First-principles data

compound & case & functional & remark & initial-state Cd 3d binding-energy shift from the perfect crystal (mean over 2 atoms 4.9 Å from the defect's centre, the lower in value of 2 sorts there) [eV] & initial-state Cd 3d binding-energy shift from the perfect crystal (mean over 2 atoms 4.9 Å from the defect's centre, the higher in value of 2 sorts there) [eV] & initial-state Te 3d binding-energy shift from the perfect crystal (one atom 5.5 Å from the defect's centre) [eV] \\
\hline
sphalerite-type CdTe & pair made of substitutional indium on the cadmium site and a tellurium monovacancy, in the q = -1 charge state & r²SCAN & such values missed their lab check, which had only other elements & -0.29 & -0.20 & -0.38 \\